DFT results

cubic Y2O3 [Ia-3], nickel at an interstitial site (Ni_i) by HSE06 (remark: a lower state may be missing; less sure for a partly filled d or f shell; the host's gap may be too narrow; this method missed its lab check) => transition level above valence band (+2/+1) 2.81 eV, transition level below conduction band (+2/+1) 2.84 eV, transition level above valence band (+1/0) 3.84 eV, transition level below conduction band (+1/0) 1.82 eV
bare Ru(0001), one impact of a neutral 75 eV Ar atom, incident along the normal, aimed at a point 0.1 Å from the highest Ru atom, on a line that passes 0.10 Å from Ru at the top and 1.48 Å from Ru 2.0 Å below the top, slab at 0 K, depths below the host's highest atom, negative above it by r²SCAN molecular dynamics (remark: one trajectory, not a mean) => gain in potential energy (at 22.7 fs) 9.28 eV, gain in potential energy (at 29.4 fs) 17.39 eV, gain in potential energy (at 36.4 fs) 22.78 eV, gain in potential energy (at 43.3 fs) 15.53 eV, gain in potential energy (at 50.2 fs) 18.33 eV, gain in potential energy (at 93.8 fs) 40.96 eV
free-standing (001) slab of monoclinic (P21/c) HfO2 with 6 cation layers, 2 × 1 lateral supercell, no passivation, Nb_Hf ×1 and N_O ×1 per 53 Å² cell, dopants in the second cation plane by r²SCAN+rVV10 (remark: not checked against measurements; the k-mesh can miss a band edge) => ionisation energy (face near the dopants) 7.25 eV, ionisation energy (far face) 7.40 eV, electron affinity (face near the dopants) 3.84 eV, electron affinity (far face) 3.99 eV, theoretical band gap (counting any surface states) 3.41 eV
bare α-quartz SiO2(0001), closed by siloxane bridges, reaction SiH(NMe2)3 → SiH(NMe2)2* + NMe2* (dissociative adsorption), 1.44 nm² cell by HSE06-D3(BJ)//r²SCAN+rVV10 with a ωB97M-V cluster correction (remark: r2SCAN+rVV10 missed its lab check on barriers; may be largely strain) => activation barrier (from the adsorbed state) 3.50 eV, transition-state energy (relative to the separated reactants) 2.90 eV, overall barrier (largest rise from any state to a later one) 3.50 eV
amorphous In-Ga-Zn oxide (In:Ga:Zn = 1:3:6), O atom (bonded to 1 Ga and 2 Zn; 3.30 Å from the defect) at an O vacancy holding two H (charge 0; as two H on metals; the missing O was bonded to 4 Zn; nearest metals Zn at 1.8 Å, Zn at 2.1 Å, Zn at 2.4 Å, Zn at 2.8 Å and Ga at 3.4 Å) by r2SCAN (remark: such values missed their lab check; a learned potential made the glass) => quadrupole coupling C_Q of ¹⁷O 5.08 MHz, field-gradient asymmetry η 0.25
luzonite Ga3AlAs4 [P-43m], Sr on Ga's site, an ordered alloy by HSE06 (remark: a lower state may be missing; not checked against measurements) => zero phonon line (electron capture at charge 0) 1.23 eV, relaxation energy (electron capture at charge 0) 0.10 eV, emission peak if radiative (electron capture at charge 0) 1.12 eV, emission width at 300 K (electron capture at charge 0) 0.17 eV
amorphous multicomponent oxide with In, Ga and Zn cations in a mole ratio of 2:1:2, O atom (bonded to 1 In and 3 Zn at 1.97 to 2.14 Å), sample 6, generated by quenching, no defect introduced by r2SCAN (remark: such values missed their lab check; a learned potential made the glass; the sign means little, as η is near 1) => quadrupole coupling C_Q of ¹⁷O 1.73 MHz, field-gradient asymmetry η 0.91
Si(110), with one H on each top Si atom, etch step (*Si)SiF3 → *SiF + SiF2(g) (SiF2 leaving; once the site has reacted with 2 HF), 1.25 nm² cell by r²SCAN+rVV10 (remark: not checked against measurements; may include the relief of strain in an etched pit) => reaction energy (to the adsorbed products, before desorption) 0.77 eV
reaction Ni(CH2CHCH2)Cp(g) + 3 H2(g) → Ni(s) + 4 C2H4(g) by ωB97M(2) with measured sublimation enthalpies (remark: the same calculation in ωB97M-V missed its lab check) => reaction enthalpy at 298 K 1.05 eV
8-formula-unit KTaO3 perovskite supercell with 1 Nb substituted for Ta, stress-free, space group Pm-3m, pseudocubic axes a ≤ b ≤ c, single domain at 0 K and fixed strain by LDA (remark: the same calculation in r2SCAN+rVV10 missed its lab check; functionals disagree on whether it's polar; the soft mode is very sensitive to the pseudopotentials) => permittivity between fields of ±1 MV/cm (along c) 144, polarization induced by 1 MV/cm (along c) 12.68 μC/cm², energy density stored at 1 MV/cm (along c) 4.64 J/cm³
clean Ge(001)-2×1, band of the Ge-H stretch of GeH bonded to three Ge (one mode per cell) at the reacting site after the step SiH2Cl2(g) → SiHCl2* + H* (at the two atoms of one dimer (bare Ge and bare Ge)), 2.6 nm² cell by PBEsol (remark: the product may have lower forms) => mean length of the stretching bonds 1.552 Å
wurtzite Al0.75Sc0.25N co-doped with Mg (2.08% of cation sites) and Zr (2.08% of cation sites), cell relaxed to zero stress, single Al34Sc12ZrMgN48 SQS, lowest-energy polarization inversion path found with no imposed uniformity, 48 f.u. by HSE06 on r²SCAN+rVV10 geometries (remark: not checked against measurements) => switching barrier 70.1 meV per formula unit
AlIr [Pm-3m], N at a vacancy of Ir near Ir on Al's site by RPBE + defect scattering theory (remark: not checked against measurements; spin-orbit coupling would change it) => residual resistivity in the dilute limit 108 μΩ cm per at.%
Y-doped rocksalt ZnO with Y on 12.5% of cation sites and charge-compensating cation vacancies on 6.25%, fully relaxed, single Zn39Y6O48 SQS by r²SCAN+rVV10 => volume per cation site 20.44 Å³
amorphous Ga-Zn mixed oxide with a molar Ga-to-Zn ratio of 1:5, O atom (neighbours Ga at 1.84 Å (which has 4 O), Zn at 2.03 Å (4 O), Zn at 2.09 Å (4 O), Zn at 2.17 Å (3 O); 2.99 Å from the defect) at an O vacancy holding one H (charge +1; as H on metal; the missing O was bonded to 1 Ga and 2 Zn; nearest metals Zn at 1.7 Å, Zn at 1.8 Å, Ga at 2.9 Å, Zn at 3.0 Å and Zn at 3.5 Å) by LAK on r²SCAN geometries (remark: such values missed their lab check; a learned potential made the glass) => quadrupole coupling C_Q of ¹⁷O 4.02 MHz, field-gradient asymmetry η 0.67
the aqueous cleavage of the Si-O bond of Si(OH)3-OSi(CH3)3 (a cluster model of a silylated oxide or low-k film) by OH⁻, 3 further explicit waters, etchant at 1 mol/L, associative path by PBE0-D3(BJ)/SMD//B3LYP-D4 (remark: this method missed its lab check; the change with temperature is unreliable) => log10 of the Eyring rate per bond in s⁻¹ (80 °C, 1 mol/L of etchant) 4.0